First-principles data

| crystal | space group | case | functional | remark | result |
|---|---|---|---|---|---|
| Sc2AsPO8 | I-4m2, #119 | under biaxial strain of -0.75% in the (001) plane | r2SCAN | - | directional harmonic mean hole mass ⟨1/mh*⟩⁻¹ 2.829 m0; energy relative to the unstrained structure 1.315 meV/atom; direction-averaged in-plane stress σip (positive for tension) -2.094 GPa |
| TaNbTiN3 | P-6m2, #187 | +2% axial strain along [11-20] at fixed cross-section | PBEsol | - | DOS near EF (about ±0.4 eV) 0.373 states/eV per atom |
| Sc3AlGaN5 | Imm2, #44 | under biaxial strain of +2.25% in the (010) plane | PBE | - | lattice constant a 3.160 Å; lattice parameter b 4.388 Å; cell length c 15.69 Å; mass density 4.605 g/cm3; nearest-neighbor distance averaged over all atoms 2.164 Å; min. Ga–1NN distance 2.140 Å |
| In2TeSe | - | two-dimensional crystal | HSE06 | doubtful | IP 6.06 eV |